Computed values

| Formula | Space group | Theory | Remark | Mixing enthalpy with respect to C2/m Pb<sub>5</sub>SSe<sub>4</sub> and C2/m Pb<sub>5</sub>TeSe<sub>4</sub> [meV atom⁻¹] |
|---|---|---|---|---|
| Pb₁₀TeSSe₈ | P1̄ | LAK | doubtful: it includes the strain energy of another functional's geometry | 3.727 |